First-principles data

At the HSE06 hybrid DFT level, the Mg interstitial (Mg_i) in zinc-blende GaP [F-43m, No. 216] (charge +2) shows a Mg–P distance to the 4 nearest P neighbors of 2.43 angstrom, a Mg–P stretching force constant for the 4 nearest P neighbors of 5.3 eV/Å², a Mg–Ga distance to the 6 nearest Ga neighbors of 2.85 angstrom and a Mg–Ga stretching force constant for the 6 nearest Ga neighbors of 2.3 eV/Å².